{"formula": "bismuth oxysulfide (100)", "sg": "I4/mmm", "case": "slab thickness = 7.6 Å", "xc": "PBE+D3(BJ)", "E_vac − E_VBM [eV]": 4.91}
{"formula": "ordered Sc0.8Al0.1In0.1N", "sg": "P2/m", "xc": "LAK", "remark": "doubtful", "average electron effective mass [mₑ]": 0.39}
{"formula": "PtTiSi2 (010)", "sg": "Pmn21", "case": "slab thickness = 16.4 Å", "xc": "DFT-PBEsol", "average nearest-neighbor distance ⟨dNN⟩ [angstrom]": 2.499, "slab thickness between the outermost nuclei [angstrom]": 14.83, "separation of the closest pair of atoms [angstrom]": 2.417}
{"formula": "RhCoAl2", "sg": "P4/mmm", "xc": "SevenNet-l3i5 (machine-learned potential)", "formation enthalpy [eV/atom]": -0.86}
{"formula": "Cu2Y", "sg": "Imma", "case": "neutral yttrium vacancy (V_Y), in the yttrium-rich limit, using a cell of 24 atoms", "xc": "DFT-PBEsol", "defect formation enthalpy ΔHf [eV]": 3.16}
{"formula": "ordered Cd0.5Zn0.5Se0.5Te0.5", "sg": "R3m", "xc": "optB88-vdW", "cell volume per atom [A^3/atom]": 30.0}
{"formula": "MoReWS6", "case": "sheet", "xc": "DFT-PBEsol", "remark": "doubtful: it includes the strain energy of another functional's geometry", "ΔE_mix vs. isostructural 2D WMo2S6 and 2D WRe2S6 [meV per atom]": 0.838}
{"formula": "RuAl2", "sg": "I4/mmm", "case": "(100) surface, 15.6 Å film", "xc": "DFT-r2SCAN", "electron work function [eV]": 4.40}
{"formula": "BiSbS3", "sg": "Cm", "xc": "rev-vdW-DF2", "remark": "doubtful: the cell and its end members may not have kept one structure", "E_mix (ref. Sb2S3 and Bi2S3, both C2/m) [meV per atom]": 3.498}
{"formula": "rutile-type molybdenum dioxide (001)", "case": "slab thickness = 4.0 Å", "xc": "DFT (LDA)", "D(E) averaged from about 0.2 eV below to about 0.2 eV above EF [states/eV per atom]": 0.277}
{"formula": "ordered Sn1.5Ge1.5N4", "sg": "Pm", "case": "neutral tin vacancy (V_Sn) (site 1 of 3), 28-atom supercell, elemental reference states", "xc": "DFT-PBE", "remark": "doubtful: it includes the strain energy of another functional's geometry", "defect formation enthalpy ΔHf [eV]": 7.56}
{"formula": "matlockite-type BaFI (100)", "case": "slab thickness = 11.5 Å", "xc": "DFT-PBEsol", "γ_surf [J/m²]": 0.37}